crystal, space group, theory, result
C6CdCu2K2N6, C2/m, r²SCAN, volume 18.3 Å³/atom
Ba3EuTe4 (barium europium telluride), Pm-3m, PBE, largest atomic moment 6.94 μB; magnetisation 0.00 T; lead of parallel spins over the best other order -1 meV per magnetic atom